compound & space group & case & method & D(E) averaged from about 0.2 eV below to about 0.2 eV above E$_F$ [states/eV per atom] \\
\hline
Hf$_5$InRu$_4$ & P4/mmm, No. 123 & (110) facet, 9.0 Å thick & r²SCAN+SOC & 0.616 \\